First-principles data

formula & space group & system & theory & remark & result & expt. \\
\hline
Ba$_2$ZrTiO$_6$ & P4/mmm, tetragonal & initial space group P4/mmm & BLYP & - & theoretical min. direct gap 2.220 eV & - \\
Cs$_5$RbBr$_6$ & P2/m, monoclinic & constrained to the Cs$_5$RbI$_6$ lattice & r²SCAN & - & theoretical band gap E$_g$ 4.18 eV & - \\
MgGeO$_3$ ilmenite & - & - & GGA-PBEsol & - & electron effective mass 0.33 m0 & - \\
Al2AsSb & P3m1 & - & PBEsol+D3 & - & isotropic aggregate V$_S$ 2.857 km s⁻¹; elastic-constant Debye temperature T$_D$ 320.0 K & - \\
W$_2$Mo$_2$S$_7$Se & P3m1, trigonal & - & PBE+D3(BJ) & doubtful & electron effective mass 0.69 m0 & - \\
Sn2Si6C7Ge & P3m1 & - & GGA-PBE & - & density of electronic states g(E) within roughly 0.4 eV on either side of the Fermi level 0.109 states/eV per atom & - \\
ZrHf$_3$O$_8$ & P2/m, monoclinic & - & SevenNet-0 (machine-learned potential) & - & softest optical mode frequency at q = 0 (negative if unstable) 72.24 1/cm & - \\
rutile GeO$_2$ & P4$_2$/mnm, tetragonal & +1.6% biaxial strain parallel to (001) & PBE+D3(BJ) & - & theoretical min. direct gap 1.657 eV & unstrained GeO2 (rutile, P42/mnm): band gap 4.68 eV \\